PET-OMat-S (machine-learned potential) gives tetragonal LiMgP (P4/nmm, No. 129) a frequency of the lowest Γ-point optical mode (negative values denote imaginary frequencies) of 159.6 cm⁻¹.
GGA-PBE gives Pb2ZrTiO6 (I4/m) a frequency of the lowest Γ-point optical mode (negative values denote imaginary frequencies) of -90.76 cm⁻¹.
GGA-PBEsol predicts that LiCu7O4 (C2/m) has a frequency of the lowest Γ-point optical mode (negative values denote imaginary frequencies) of 35.30 cm⁻¹.
DFT-LDA gives orthorhombic YSc2Ga2N5 (Imm2, No. 44) (same cell size and shape as YSc2In2N5) a frequency of the lowest Γ-point optical mode (negative values denote imaginary frequencies) of -202.4 cm⁻¹.
PET-MAD-S 1.6 (machine-learned potential) predicts that trigonal CsKHfF6 (P3m1, No. 156) has a frequency of the lowest Γ-point optical mode (negative values denote imaginary frequencies) of -32.41 cm⁻¹.
GGA-PBE gives NiSi2 (Fm-3m) (+2.25% shear strain between [001] and [110]) a frequency of the lowest Γ-point optical mode (negative values denote imaginary frequencies) of 287.9 cm⁻¹.
GGA-PBEsol gives hexagonal ordered K0.5Li0.5Se (P6_3/mmc, No. 194) a frequency of the lowest Γ-point optical mode (negative values denote imaginary frequencies) of -31.25 cm⁻¹.
PBE+D3(BJ) predicts that Zn3In2S6 (P3m1) (+1.2% biaxial strain in the (0001) plane) has a frequency of the lowest Γ-point optical mode (negative values denote imaginary frequencies) of 31.61 cm⁻¹.
SevenNet-l3i5+D3(BJ) (machine-learned potential) gives monoclinic ZrPtP2Br2 (Pm, No. 6) (remark: doubtful: it relaxed to a cell whose proportions differ from the given one's by over 8%) a frequency of the lowest Γ-point optical mode (negative values denote imaginary frequencies) of 35.34 cm⁻¹.
PET-OMAD-S (machine-learned potential) predicts that cubic SrTiO3 (Pm-3m, No. 221) ((110) in-plane biaxial strain of +0.8%) has a frequency of the lowest Γ-point optical mode (negative values denote imaginary frequencies) of -121.2 cm⁻¹.
r²SCAN gives trigonal ordered Hg0.25Zn0.75Te (P3m1, No. 156) a frequency of the lowest Γ-point optical mode (negative values denote imaginary frequencies) of 23.38 cm⁻¹.
PBE+D3(BJ) gives a 2D sheet of SnS2 (+3% in-plane biaxial strain) a frequency of the lowest Γ-point optical mode (negative values denote imaginary frequencies) of 189.6 cm⁻¹.
GFN1-xTB (tight binding) gives hexagonal ordered Mo0.5W0.5S2 (P-6m2, No. 187) ((0001) in-plane biaxial strain of -2%) (remark: doubtful: it relaxed to a cell whose proportions differ from the given one's by over 8%) a frequency of the lowest Γ-point optical mode (negative values denote imaginary frequencies) of 24.31 cm⁻¹.
GGA-PBEsol predicts that monoclinic ordered Sc0.5Al0.5N (C2/m, No. 12) ((010) in-plane biaxial strain of +1.6%) has a frequency of the lowest Γ-point optical mode (negative values denote imaginary frequencies) of 150.8 cm⁻¹ and a mean high-frequency relative permittivity of 8.170.
GGA-PBEsol predicts that rhombohedral CuCrS2 (R3m, No. 160) (biaxially strained by +3% in the (0001) plane, cell otherwise fixed) has a frequency of the lowest Γ-point optical mode (negative values denote imaginary frequencies) of 74.69 cm⁻¹.
PET-OMat-S (machine-learned potential) predicts that hexagonal Sc3V3N8 (P-6, No. 174) has a frequency of the lowest Γ-point optical mode (negative values denote imaginary frequencies) of 75.91 cm⁻¹.
EAM (force field) gives 2H-Ag ((0001) in-plane biaxial strain of -3.6%) a frequency of the lowest Γ-point optical mode (negative values denote imaginary frequencies) of 71.26 cm⁻¹.
PET-OMat-S (machine-learned potential) predicts that GdLaPt4 (F-43m) has a frequency of the lowest Γ-point optical mode (negative values denote imaginary frequencies) of 42.28 cm⁻¹.
Stillinger-Weber (force field) predicts that hexagonal ordered ZnS0.5Se0.5 (P6_3mc, No. 186) has a frequency of the lowest Γ-point optical mode (negative values denote imaginary frequencies) of 60.67 cm⁻¹.
PET-MAD-S 1.6 (machine-learned potential) predicts that orthorhombic ZrTaSi2 (Pmc2_1, No. 26) has a frequency of the lowest Γ-point optical mode (negative values denote imaginary frequencies) of 111.0 cm⁻¹.
MACE-MPA-0 (machine-learned potential) gives orthorhombic ordered Cd0.5Zn0.5SnO2 (Pmm2, No. 25) (remark: doubtful: it relaxed to a cell whose proportions differ from the given one's by over 8%) a frequency of the lowest Γ-point optical mode (negative values denote imaginary frequencies) of -45.85 cm⁻¹.
PET-OMat-S+D3(BJ) (machine-learned potential) gives trigonal Mg3Zn3STe5 (P3m1, No. 156) a frequency of the lowest Γ-point optical mode (negative values denote imaginary frequencies) of 20.51 cm⁻¹.
SevenNet-0 (machine-learned potential) predicts that Al2O2Se (I4/mmm) has a frequency of the lowest Γ-point optical mode (negative values denote imaginary frequencies) of -136.5 cm⁻¹.
MACE-MPA-0 (machine-learned potential) predicts that SrLa2HfO6 (P21/c) has a frequency of the lowest Γ-point optical mode (negative values denote imaginary frequencies) of 23.36 cm⁻¹.
DFT-LDA predicts that tetragonal ordered Cd0.25Zn0.25Hg0.5Te (P-42m, No. 111) has a frequency of the lowest Γ-point optical mode (negative values denote imaginary frequencies) of 20.45 cm⁻¹.
r²SCAN gives cubic MgLu2Al (Fm-3m, No. 225) a frequency of the lowest Γ-point optical mode (negative values denote imaginary frequencies) of 101.7 cm⁻¹.
r²SCAN gives tetragonal ordered In0.75Ga0.25S (I-42m, No. 121) a frequency of the lowest Γ-point optical mode (negative values denote imaginary frequencies) of -54.22 cm⁻¹.
GGA-PBE predicts that InCuOTe (Pmm2) has a frequency of the lowest Γ-point optical mode (negative values denote imaginary frequencies) of 24.35 cm⁻¹.
r²SCAN gives 8H-ZnS a frequency of the lowest Γ-point optical mode (negative values denote imaginary frequencies) of 33.74 cm⁻¹, a mean high-frequency relative permittivity of 5.424, a long-wavelength index of refraction (isotropic average) of 2.329 and a double refraction (ne − no) of 0.006. Experiment gives ZnS (sphalerite, F-43m) an electronic permittivity of 5.2 and a refractive index of 2.37 (at 589 nm, mineral). Experiment gives ZnS (wurtzite, P63mc) a size of the birefringence of 0.004 (single crystal, at 1400 nm).
GGA-PBE gives tetragonal ZrAl (P4/mmm, No. 123) a frequency of the lowest Γ-point optical mode (negative values denote imaginary frequencies) of 230.4 cm⁻¹.
MACE-MPA-0 (machine-learned potential) predicts that La2SSe2 (P-6m2) has a frequency of the lowest Γ-point optical mode (negative values denote imaginary frequencies) of -65.02 cm⁻¹.
PET-OMAD-S+D3(BJ) (machine-learned potential) predicts that rhombohedral ordered InTe0.5Se0.5 (R3m, No. 160) has a frequency of the lowest Γ-point optical mode (negative values denote imaginary frequencies) of 33.94 cm⁻¹.